formula  symmetry  case  theory  remark  ε(0/-1) − E_VBM for the lowest-energy orientation under [110] uniaxial stress at +1% strain [eV]
3C-silicon carbide  No. 216  Au substitutional on Si, most favourable atomic arrangement for each defect charge  HSE06  the spin is unsure; it may have changed its form; not checked against measurements  1.563